Calculations on an Y-site vacancy complexed with a N-for-O substitution (VY–NO) in cubic Y2O3 (space group Ia-3) (charge -1, spin 1/2, on the Y site with 6 O at a mean 2.28 Å, about C1 symmetry, nucleus: Y with 5 O at 2.14 to 2.29 Å, 3.48 Å from the atom with the most spin) with PBEsol on HSE06 geometries (remark: this charge is never the stable one; the isotropic part lacks core polarization) yield an isotropic part of the ⁸⁹Y hyperfine tensor of -1.16 MHz and a ⁸⁹Y uniaxial hyperfine constant (A∥ − a_iso)/2 of -0.37 MHz.